DFT results

When trigonal Ta<sub>3</sub>Ti<sub>2</sub>Ru<sub>7</sub> (P-3m1) is calculated with PBEsol (remark: doubtful: the cell and its end members may not have kept one structure), the Ti<sub>5</sub>Ru<sub>7</sub>–Ta<sub>5</sub>Ru<sub>7</sub> mixing energy (P-3m1 endmembers as reference) is 18.95 meV atom⁻¹.